## reaction Ti(CH3C(CH3)O)* → Ti* + CH3C(CH3)O* on Si/Ti-terminated C54-TiSi2(131) (axes a < b < c)
rev-vdW-DF2 results
remark: this method missed its lab check
E$_{TS}$ − E$_{IS}$, with the adsorbed reactant as initial state: 1.31 eV

## amorphous Ga$_{2}$O$_{3}$, O atom (neighbours Ga at 1.88 Å (which has 5 O), Ga at 1.89 Å (4 O), Ga at 1.95 Å (4 O); 2.91 Å from the defect) at an O vacancy (charge 0; the missing O was bonded to 3 Ga; nearest metals Ga at 2.1 Å, Ga at 2.1 Å, Ga at 2.3 Å, Ga at 3.0 Å and Ga at 3.2 Å), 1 eV broadening applied, energy calibrant: measured ZnO peak
r2SCAN with a full core hole results
remark: not checked against measurements; a learned potential made the glass
O K-edge XAS peak cross-section (1st of 2 peaks): 1.63 Mb
absolute height of the 2nd of 2 peaks in the oxygen K-edge absorption spectrum: 0.40 Mb

## Si dangling bond (backed by three O) with Al in place of the Si near the interface of SiO2 on Si(110), 4.3 angstroms inside the SiO$_{2}$ (amorphous) from interface 2
HISS results
remark: one site in one model; shallow levels aren't counted
stable charge q for E$_{V}$ ≤ E$_{F}$ ≤ E$_{C}$ of Si: 0.00 e

## rutile GeO$_{2}$(110) fluorinated to 5.6 terminal F and 5.6 bridging F per nm², etch step *GeF2 + *O + HF(g) + HF(g) → *GeF2-F + *O-H + HF(g) (HF splitting its H-F bond over GeF2 and O, with a second HF as the proton's relay), Ge site with starting neighbours O 1.84, O 1.84, O 1.86, O 1.86, F 1.92, F 1.92 Å, cell area 1.07 nm²
rev-vdW-DF2//r2SCAN+rVV10 results
remark: not checked against measurements; other bonds change too; sensitive to the slab's thickness
overall energy barrier (largest increase from any state to a subsequent one, including desorption): 2.17 eV

## intermediate of the gas-phase ligand exchange Rh(acac)(cod) + AlCl3 → Rh(cod)Cl + Al(acac)Cl2, singlet, with both the old and the new bonds; acac: acetylacetonate, cod: 1,5-cyclooctadiene
PW6B95-D3(BJ)//ωB97X-D3(BJ) results
remark: not checked against measurements
enthalpy relative to the separated reactants at 298 K: -164.7 kJ mol⁻¹

## loss of one H atom from adsorbed CH$_{2}$CH(CH$_{2}$)NH$_{2}$ to the surface, forming CH$_{2}$CH(CH$_{2}$)NH* and H*, on Al-terminated NiAl(100)
optB88-vdW//rev-vdW-DF2 results
remark: not checked against measurements
reaction energy E$_{rxn}$, non-interacting separate adsorbates: -0.95 eV

## low quartz (silicon dioxide), Zr$_{Si}$–Sn$_{Si}$ pair, energetically preferred configuration in each charge state
HSE06 results
remark: the pair may not be bound; not checked against measurements
ΔE^f (q = 0, hydrostatic, ΔV/V$_{0}$ = -1.5%): 111 meV
ΔE^f (q = 0, hydrostatic, ΔV/V$_{0}$ = +1.5%): -102 meV
change in defect formation energy at -2% biaxial strain in the (001) plane for charge state 0: 290 meV
change in defect formation energy at +2% biaxial strain in the (001) plane for charge state 0: -268 meV
strain-induced shift in formation energy for the lowest-energy defect orientation, uniaxial stress along [100], -1% strain, q = 0: 32 meV
strain-induced shift in formation energy for the lowest-energy defect orientation, uniaxial stress along [100], +1% strain, q = 0: -100 meV

## interstitial H in amorphous In-Si oxide (In:Si = 14:1), 152-atom sample no. 6, Fermi level at the conduction band minimum, against ½H2
DD-PBE0 results
remark: a learned potential made the glass; not checked against measurements
E$_{f}$ at the most stable site (q = +1): -1.39 eV
most-stable-site formation energy (charge -1, only hydridic H counted at -1): 1.01 eV

## MgZnO2 (Pmc21) with Ge on 3.12% of the Mg sites (6.6×10²⁰ cm⁻³), ordered alloy, periodic array of neutral dopants, at the undoped r2SCAN lattice, no spin-orbit coupling
r2SCAN results
remark: not checked against measurements
computed mean energy of the lowest impurity band in the gap above the valence band edge: 0.21 eV
computed lower band edge of the lowest impurity band inside the band gap above the valence-band top: 0.12 eV
computed top of the lowest impurity band in the gap above the valence band edge: 0.30 eV
filling of the lowest impurity band in the gap: 100 %
percentage of the lowest impurity band in the gap residing on Ge: 0.0 %
share on Ge's neighbours of the lowest impurity band in the gap: 20 %

## rs-AlN with 16.7 cation% Ca and 16.7 cation% Ge, stress-free, Al$_{32}$Ca$_{8}$Ge$_{8}$N$_{48}$ SQS supercell, one configuration
r2SCAN+rVV10 results
CN_eff(N): 4.9
mean bond length at N sites: 2.044 Å

## protonolysis reaction Ti(CH$_{3}$)Cl$_{3}$ + HN(CH$_{3}$)$_{2}$ → Ti(N(CH$_{3}$)$_{2}$)Cl$_{3}$ + CH$_{4}$ in the gas phase
transition-state theory with Eckart tunneling on r2SCAN-D4//ωB97X-D3(BJ) results
remark: the same calculation in ωB97M-V missed its lab check on rates
decadic logarithm of the reaction rate constant in cm³ per molecule per second at 100 °C in the high-pressure limit: -19.3
decadic logarithm of the reaction rate constant in cm³ per molecule per second at 200 °C in the high-pressure limit: -18.5
decadic logarithm of the reaction rate constant in cm³ per molecule per second at 300 °C in the high-pressure limit: -17.9
decadic logarithm of the reaction rate constant in cm³ per molecule per second at 400 °C in the high-pressure limit: -17.4

## AlN(0001) surface with three F atoms per four surface Al atoms, Cl atom (bonded to Al of the surface) of reacted SiMe3Cl (split into C3H9Si (on F) and Cl (on Al)), coverage 1.00 × 10¹⁴ cm⁻²
HSE06 ΔSCF on r2SCAN+rVV10 geometries results
remark: not checked against measurements; the slab has an unscreened polarization field; other products may be lower
Cl 2p3/2 binding energy shift relative to Cl bonded to Si in gas-phase trimethylchlorosilane: -0.59 eV

## adsorbate-free Pd(111), surface Pd atom (bonded to 9 Pd, and to Cl of the adsorbate; level with the adsorbate-free surface's top heavy atom; one of 2 alike) beside reacted HCl (split into Cl (on Pd) and H (on Pd)), coverage 0.95 × 10¹⁴ cm⁻²
r2SCAN+rVV10 results
remark: other products may be lower
shortest Pd–Pd bond length: 2.69 Å
largest bond length d(Pd–Pd): 2.90 Å
palladium–chlorine bond distance to the adsorbate: 2.42 Å

## 4H-silicon carbide, complex of a vanadium-for-Si substitution and an Al-for-Si substitution, energetically preferred configuration in each charge state
DD-r2SCAN results
remark: not checked against measurements
V$_{rel}$ (q = -1, E$_{F}$ = VBM): 7.6 Å^3
V$_{rel}$ (q = -1, E$_{F}$ = CBM): 7.1 Å^3
dE_f/dε_∥ ((001) biaxial strain, tension positive, charge state -1, E$_{F}$ = E$_{VBM}$): -207 meV/%
minimum ∂E$_{form}$/∂ε over orientations, uniaxial tension along [100] with lateral relaxation, charge state -1, Fermi level at E$_{v}$: -87 meV/%
strain coefficient of the formation energy (tension positive) for uniaxial loading along [100] with free lateral relaxation, most positive over orientations, charge -1, Fermi level at E$_{V}$: -72 meV/%

## the reaction O3* → O2* + O* on Ru(0001) precovered with 2.9 C2H5 per nm², 1.02 nm² cell
rev-vdW-DF2 results
remark: this method missed its lab check on clean surfaces' barriers; an adsorbed state may be short-lived; it may split as it lands; the layer rearranges into a higher form than its reference, and a lower one may exist; the search may have missed a lower arrangement of the layer; no saddle, as the path falls straight to the products; a reactant or product has no intact minimum
height of the proposed path's energy maximum above the individually adsorbed products: 3.49 eV

## individual nickel atom adsorbed on the (111) surface of aluminum under an equibiaxial compressive strain of 3%
PBEsol results
remark: the same calculation in r2SCAN+rVV10 missed its lab check on metal adatoms
adsorption energy relative to the free atom (negative = bound): -4.535 eV

## freestanding Hf$_{0.5}$Zr$_{0.5}$O$_{2}$ membrane with (001) faces and 6 cation layers, derived from the monoclinic P21/c polymorph, 2×1 lateral cell, Hf and Zr alternating plane by plane, bare surfaces, 1 Sr on Hf sites and 1 O vacancy per 53 Å² cell, dopants in the second cation layer in from the face with the lower vacuum level before doping
LDA on r2SCAN+rVV10 geometries results
remark: the same calculation in r2SCAN+rVV10 missed its lab check; includes a lasting rearrangement of the host
E$_{seg}$ relative to the middle of the film (negative means favorable): -0.758 eV per Sr

## amorphous GaZnO_x (Ga/Zn = 2/1), O atom (bonded to 2 Ga and 1 Zn; 3.11 Å from the defect) at an O vacancy holding one H (charge +1; as H on metal; the missing O was bonded to 2 Ga and 1 Zn; nearest metals Ga at 2.1 Å, Zn at 2.4 Å, Ga at 2.5 Å, Ga at 2.6 Å and Zn at 3.2 Å)
LAK on r2SCAN geometries results
remark: such values missed their lab check; a learned potential made the glass
¹⁷O C_Q: 4.95 MHz

## the reaction Ru(chd)(CO)3* → Ru(cyclo[CH2CHCHCHCHCH])(CO)3* + H* on Al-terminated RuAl(100) precovered with 1.2 chd per nm², 1.61 nm² cell, chd: 1,3-cyclohexadiene
r2SCAN+rVV10//rev-vdW-DF2 results
remark: the same calculation in rev-vdW-DF2 missed its lab check on clean surfaces' barriers; any barrier to entering the layer is left out
saddle-point energy with respect to the gaseous reactant: 0.09 eV

## pristine Ta-terminated θ-TaN (0001) surface, ordered monolayer of the carboxylic acid C19H38O2 (R-COOH → RCOO* + ½ H2, R = octadecyl)
optB88-vdW on rev-vdW-DF2 geometries results
remark: not checked against measurements; the uncoated surface has a lower, rebuilt form; a small difference, which magnifies errors; at one density or more, a carboxylate has bent over, and binds through its carbon too; at one density or more, a packing with broken molecules is lower, so the layer may not last
incremental reaction energy per added molecule (3.84 → 4.48 nm⁻², negative if exothermic): -4.8 eV

## aluminum at the coincidence interface joining Ru(0001) to a graphene bilayer, most open Ru site substituted, 1 solute/0.82 nm², supercell of 13:16 surface cells, relative rotation 13.9°, strain in graphene -1% and -1%
r2SCAN+rVV10 results
remark: not checked against measurements; an idealized interface, with no sites tried inside the graphene
segregation energy relative to a substitutional site in bulk Ru (negative = favorable segregation): -0.91 eV

## cleavage of the Si-N bond in Si(OH)$_{2}$F-NHSiH$_{3}$ (Si3N4 cluster model) by aqueous HF in the presence of HCl, 3 extra explicit H2O, [preassociated etchant] = 1 M, associative mechanism
ωB97M-V/C-PCM//B3LYP-D4 results
remark: this method missed its lab check
ΔG(separated reactants → reactant complex) at 25 °C: 18.7 kJ mol⁻¹
activation free energy from the separated reactants to the first transition state (Si–F bond formation) at 25 °C: 29.8 kJ mol⁻¹
ΔG of the adduct intermediate with respect to the separate reactants at 25 °C: -23.3 kJ mol⁻¹
ΔG(isolated reactants → transition state 2) for cleavage of the Si–N bond at 25 °C: -12.7 kJ mol⁻¹
Gibbs free energy of the product complex relative to the separated reactants at 25 °C: -72.9 kJ mol⁻¹

## amorphous Nb2O5, one N2 molecule
r2SCAN+rVV10 results
remark: not checked against measurements; a learned potential made the glass; in some cells a lower path may be missing, or the energy may include a settling of the glass
energy barrier for diffusion along the easiest path through the glass (highest point minus lowest-energy site, median of 5 supercells): 2.20 eV
ZPVE-corrected diffusion energy barrier (top of the easiest percolation path through the glass, lowest-energy site taken as zero, median over 5 cells): 2.23 eV

## AbbA CbA stacking of PtSSe (S-Pt-Se, bottom to top) on GaS, registry given bottom first, anions in caps, strained to a shared lattice constant a
optB86b-vdW results
remark: not checked against measurements; sensitive to the choice of valence shells
ΔE$_{stack}$ w.r.t. AbbA BaC: -13.04 meV per unit cell
d$_{int}$ (distance between the layers' facing atomic planes): 2.865 Å

## wurtzite ZnO with Si on 2.08% of the cation sites and compensating vacancies on 2.08% of the cation sites, stress-free, one quasi-random Zn46SiO48 cell
HSE06 on r2SCAN+rVV10 geometries results
remark: this method missed its lab check
computed electronic band gap (counting any defect levels): 2.46 eV

## cubic Mo$_{3}$Si (trimolybdenum silicide) (Pm$\bar{3}$n, cubic), P bound to the Si vacancy
r2SCAN results
remark: not checked against measurements
common logarithm of the vacancy content per matrix atom that puts half of the P in P–vacancy complexes at 100 °C: -115.6
common logarithm of the vacancy content per matrix atom that puts half of the P in P–vacancy complexes at 400 °C: -64.0
common logarithm of the vacancy content per matrix atom that puts half of the P in P–vacancy complexes at 800 °C: -40.0

## gas-phase protolysis Ru(MeCp)2 + CH3OH → Ru(CH3O)(MeCp) + MeCpH, MeCpH: 1-methylcyclopentadiene
transition-state theory with Eckart tunneling on PW6B95-D3(BJ)//ωB97X-D3(BJ) results
remark: the same calculation in ωB97M-V missed its lab check on rates
decadic logarithm of the reaction rate constant in cm³ per molecule per second at 100 °C in the high-pressure limit: -43.1
decadic logarithm of the reaction rate constant in cm³ per molecule per second at 200 °C in the high-pressure limit: -36.6
decadic logarithm of the reaction rate constant in cm³ per molecule per second at 300 °C in the high-pressure limit: -32.6
decadic logarithm of the reaction rate constant in cm³ per molecule per second at 400 °C in the high-pressure limit: -29.8

## otherwise H-covered Si(001)-2×1 with rebonded SB steps, reaction C2H4(g) → C2H4* (addition to dangling bonds; one C atom bonds to each site) at the two atoms of the upper terrace's last dimer (bare Si and bare Si), 4.73 nm² cell
HSE06-D3(BJ)//r2SCAN+rVV10 results
remark: r2SCAN+rVV10 missed its lab check on barriers
activation energy from the adsorbed state: 0.04 eV
ΔE$_{TS}$ with reactants at infinite separation as reference: -0.48 eV
E$_{a}$,rev: 1.93 eV

## alpha-Al2O3 (R-3c), Si on Al's site next to Si on Al's site, charge +1, spin 1/2, about C1 symmetry, nucleus: O with 1 Si at 1.73 Å and 3 Al at 1.89 to 2.07 Å, 1.73 Å from the atom with the most spin
r2SCAN on HSE06 geometries results
remark: this charge is never the stable one; the sign means little, as η is near 1
quadrupolar coupling constant χ of oxygen-17: -2.93 MHz

## reaction MoCpN* + H* → MoN* + CpH* on Mo/N-terminated β-Mo2N(001)
rev-vdW-DF2 results
remark: this method missed its lab check; only an estimate, as no saddle converged
transition-state energy relative to the separately adsorbed reactants: 2.71 eV

## reaction Sc(Me-amd)Cp2* → Sc(CH3NC(CH3)NCH2)Cp2* + H* on Al/Sc-terminated Al3Sc(111) precovered with 15.3 Al per nm², 2.03 nm² cell, Me-amd: N,N'-dimethylacetamidinate
RPBE//rev-vdW-DF2 results
remark: the surface itself rearranges; the layer rearranges into a higher form than its reference, and a lower one may exist; the clean surface was searched harder than the layer; only an estimate, as no saddle converged
ΔΔE_TS (covered − clean, each vs. gas phase): 0.38 eV

## a free-standing (100) film of 6 cation layers cut from cubic (fluorite, Fm-3m) CeO2, at +2% biaxial strain, bare
r2SCAN+rVV10 results
remark: this method missed its lab check
cation interlayer relaxation Δd_1,2 vs. bulk (counted from the surface inward, top and bottom averaged): 1.2 %
cation interlayer relaxation Δd_2,3 vs. bulk (counted from the surface inward, top and bottom averaged): 0.5 %
cation interlayer relaxation Δd_3,4 vs. bulk (counted from the surface inward, top and bottom averaged): 0.3 %